DFT results

| compound | symmetry | functional | ratio of bulk modulus to shear modulus | longitudinal speed of sound [km s⁻¹] | S-wave velocity V_S [km s⁻¹] | average sound velocity [km s⁻¹] | Debye characteristic temperature [K] | lower limit of lattice thermal conductivity [W/(m K)] |
|---|---|---|---|---|---|---|---|---|
| Cs4UO2(CO3)3 | C2/c | r2SCAN | 2.33 | 2.93 | 1.53 | 1.71 | 191 | 0.47 |